{"compound": "zircon-type ZrSiO4", "system": "pair made of N replacing O and La replacing Zr (NO–LaZr), charge 0, spin 1, about Cs symmetry, nucleus: O with 1 Si at 1.58 Å, 1 Zr at 2.15 Å and 1 La at 2.47 Å, 2.67 Å from the atom with the most spin", "method": "HSE06", "remark": "the ground state is unsure", "¹⁷O A-tensor eigenvalue of smallest magnitude [MHz]": -0.32, "¹⁷O principal hyperfine coupling constant (middle by magnitude) [MHz]": 2.36, "principal component of A(¹⁷O) with the largest absolute value [MHz]": -4.33, "core contribution to the ¹⁷O Fermi contact term [MHz]": 2.26}
{"compound": "surface reaction (CH3)2NNH2(ads) → N(CH3)2(ads) + NH2(ads) on CO-covered Rh(111) (9.9 CO per nm²)", "system": "1.01 nm² of surface per periodic cell", "method": "optB88-vdW//rev-vdW-DF2", "remark": "the same calculation in rev-vdW-DF2 missed its lab check on clean surfaces' barriers; the surface itself rearranges; the layer rearranges into a higher form than its reference, and a lower one may exist; any barrier to entering the layer is left out; the saddle is mainly another motion than the bond's breaking", "ETS relative to the gas-phase reactant [eV]": -0.09}
{"compound": "amorphous multicomponent oxide with In, Ga and Zn cations in a mole ratio of 4:1:1", "system": "O atom (bonded to 2 In and 1 Zn; 2.57 Å from the defect) at an O vacancy holding one H (charge +1; as H on metal; the missing O was bonded to 3 In; nearest metals In at 2.1 Å, In at 2.2 Å, In at 2.2 Å, In at 3.0 Å and In at 3.5 Å)", "method": "r²SCAN", "remark": "not checked against measurements; a learned potential made the glass; without the cell's charged background, about 0.2 eV higher per unit of positive charge; with the core hole its sign may differ", "initial-state O 1s core-level binding energy shift relative to the O average in the defect-free film [eV]": 0.35, "ΔEB(O 1s, initial state) with respect to the same site in the defect-free cell [eV]": 0.36}
{"compound": "GaP", "system": "Cl replacing P (ClP), net spin moment: 0 μB for charge +2, 1 μB for charge +1", "method": "HISS", "remark": "one charge is never the lowest (negative U); such values missed their lab check", "emission FWHM at 0 K for electron capture in charge state +2 [eV]": 0.10, "photoluminescence linewidth at 0 K for recombination of a valence-band hole with the defect in charge state +1 [eV]": 0.11}
{"compound": "amorphous oxide of In and Ga in the atomic ratio 3:1", "system": "In atom (bonded to 5 O and 1 H; to 6 O without the defect; 2.30 Å from the defect) at interstitial H (charge -1; as H on metal; nearest metals In at 1.8 Å, In at 2.1 Å, In at 2.3 Å, In at 2.8 Å and In at 3.5 Å)", "method": "HSE06 on r²SCAN geometries", "remark": "such values missed their lab check, which had only other elements; a learned potential made the glass; usually not the lowest form at this charge", "C_Q(¹¹⁵In) [MHz]": 173}
{"compound": "Ge (Fd-3m) with O on 1.56% of the Ge sites (6.8×10²⁰ cm⁻³)", "system": "periodic array of neutral dopants, at the undoped r2SCAN lattice, second-lowest competing form, site symmetry -43m", "method": "r²SCAN", "remark": "not checked against measurements", "total-energy difference relative to the preferred form with mm2 site symmetry [eV]": 0.28, "mean radius R1 of the first coordination shell of O [Å]": 2.233, "O off-centering distance [Å]": 0.00}
{"compound": "the reaction Cu(C2H4)* → Cu* + C2H4* on Al/Cu-terminated θ-CuAl2(101)", "method": "rev-vdW-DF2", "copper-carbon distance in the activated complex (bond being broken) [Å]": 3.00, "absolute value of the transition-state imaginary frequency, frozen slab [cm-1]": 69, "net QTAIM charge on the adsorbate in the transition state [e]": -1.73, "ZPE correction to the forward barrier [eV]": -0.06}
{"compound": "reaction Al(acac)(CH3)* → Al(acac)* + CH3* on Al-terminated NiAl(100)", "system": "acac: acetylacetonate", "method": "harmonic transition-state theory on rev-vdW-DF2", "remark": "this method missed its lab check on barriers", "log₁₀ of the forward rate constant kf (s⁻¹) at 200 °C": -0.5, "log₁₀ of the forward rate constant kf (s⁻¹) at 300 °C": 1.9, "log₁₀ of the forward rate constant kf (s⁻¹) at 400 °C": 3.5, "log10 of the backward rate constant in site⁻¹ s⁻¹ at 300 °C and unit coverages": 5.7}
{"compound": "thermal ALD of iridium films on Ir(111) from the β-diketonate precursor Ir(acac)(CO)2 with HCHO as the second reactant", "system": "doses: 10 Pa for 2 s then 100 Pa for 10 s, with 5 s purges, acac: acetylacetonate", "method": "a mean-field microkinetic model on r²SCAN+rVV10//rev-vdW-DF2 (worse than guessing on published processes)", "remark": "this model missed its lab check; the model has no sink for the precursor's carbon, so any that stays limits growth; self-limited growth, with solid C favoured", "net Ir deposition per ALD cycle at 300 °C [atoms/nm²]": 2.3}
{"compound": "nitrogen dangling bond with three Ga neighbours plus an added F atom, near the interface of SiO2 grown on the polar faces of GaN", "system": "at a depth of 1.0 Å in GaN, measured from interface 2 between its N face (000-1) and SiO2", "method": "r²SCAN", "remark": "one site in one model; the site was built around H, so may be tight; a lower structure may be missing; not checked against measurements", "E_bind(F) referenced to F interstitial 4.9 Å deep in GaN, EF at valence-band maximum of GaN, positive for binding [eV]": 2.48}
{"compound": "vitreous Sc2O3", "system": "one Ne atom, most favorable site in one cell, center to nearest glass atom 2.08 Å before insertion, shortest contact after insertion 2.56 Å for Ne–O, no thermal motion", "method": "r²SCAN+rVV10", "remark": "a learned potential made the glass; bonds of the glass change", "net atomic charge on Ne (Bader) [e]": -0.06, "max. glass-atom displacement [Å]": 0.99, "energy cost of deforming the glass [eV]": 0.14, "ΔE_strain remaining in the host after gas removal [eV]": 0.08}
{"compound": "gaseous H2S2", "system": "name: disulfane", "method": "binary-encounter-Bethe (BEB) theory on G0W0 levels//ωB97X-D3(BJ)", "remark": "not checked against measurements", "12 eV total electron ionisation (EI) cross-section [Å²]": 0.629, "15 eV total electron ionisation (EI) cross-section [Å²]": 1.83, "20 eV total electron ionisation (EI) cross-section [Å²]": 3.94, "30 eV total electron ionisation (EI) cross-section [Å²]": 6.61, "50 eV total electron ionisation (EI) cross-section [Å²]": 8.38, "70 eV total electron ionisation (EI) cross-section [Å²]": 8.47}
{"compound": "Al(CH2CHCH2)(CH3CH(CH2)CH3)2(ads) on Al-terminated Ni2Al3(10-11)", "method": "rev-vdW-DF2", "remark": "this method missed its lab check on binding energies; some starts fell apart, so it may be short-lived", "ΔG_ads (harmonic approximation, 200 °C, 10 Pa) [eV]": -0.96, "ΔG_ads (harmonic approximation, 300 °C, 10 Pa) [eV]": -0.64, "ΔG_ads (harmonic approximation, 400 °C, 10 Pa) [eV]": -0.32}
{"compound": "Al2O3-on-GaN heterostructure with (0001) substrate orientation", "system": "added F atom (bonded to 1 Al at 1.82 Å and 1 Ga at 1.91 Å with an angle of 137°; 0.8 Å into the amorphous Al2O3 from the interface at the Ga face (0001) of GaN) at an O vacancy with added 2 F (charge 0; 0.7 Å into the amorphous Al2O3 from the interface at the Ga face (0001) of GaN) in a stack", "method": "HSE06", "remark": "one small model of the interface; the glass has partly ordered", "ground-state IAO charge of F [e]": -0.47}
{"compound": "the reaction SiH3N(CH3)2* → SiH2N(CH3)2* + H* on Si-terminated CoSi2(111) precovered with 3.6 CO per nm²", "system": "1.12 nm² cell", "method": "harmonic transition-state theory on RPBE//rev-vdW-DF2", "remark": "may be too fast, as any rise to the separated fragments isn't counted; the reactant is unbound in this method, so this means little", "log₁₀ of the forward rate constant kf (s⁻¹) at 200 °C": 5.2, "log₁₀ of the forward rate constant kf (s⁻¹) at 300 °C": 6.4, "log₁₀ of the forward rate constant kf (s⁻¹) at 400 °C": 7.2}
{"compound": "amorphous multicomponent oxide with In, Ga and Zn cations in a mole ratio of 1:3:2", "system": "O atom (bonded to 2 Ga and 1 Zn; 3.01 Å from the defect) at an O vacancy holding one H (charge +1; as H on metal; the missing O was bonded to 1 Ga and 3 Zn; nearest metals Zn at 1.9 Å, Zn at 1.9 Å, Ga at 2.4 Å, Zn at 3.0 Å and Ga at 3.4 Å)", "method": "LAK on r²SCAN geometries", "remark": "such values missed their lab check; a learned potential made the glass", "electric quadrupole coupling constant C_Q of the O-17 nucleus [MHz]": 5.72}